DFT results

rev-vdW-DF2 predicts that the reaction MoO2Br2* → MoOBr2* + O* on Si-terminated tetragonal MoSi2(112) precovered with 4.0 N(CH3)2 per nm² (periodic surface cell of 1.24 square nanometres) (remark: the surface itself rearranges) has a stretched Mo-O bond length in the TS geometry (bond breaking) of 2.45 Å, a magnitude of the imaginary frequency at the transition state in the rigid-slab approximation of 181 cm^-1, a total net Bader charge of the adsorbed species in the TS geometry of -3.07 e and a zero-point energy contribution to the forward activation barrier of -0.02 eV.
rev-vdW-DF2 gives the reaction MoO2Cl2* → MoOCl2* + O* on Si-terminated Mo3Si(110) precovered with 3.7 N(CH3)2 per nm² (1.35 nm² cell) (remark: the layer rearranges into a higher form than its reference, and a lower one may exist; the search may have missed a lower arrangement of the layer) a stretched Mo-O bond length in the TS geometry (bond breaking) of 2.66 Å, a magnitude of the imaginary frequency at the transition state in the rigid-slab approximation of 187 cm^-1, a total net Bader charge of the adsorbed species in the TS geometry of -2.82 e and a zero-point energy contribution to the forward activation barrier of -0.03 eV.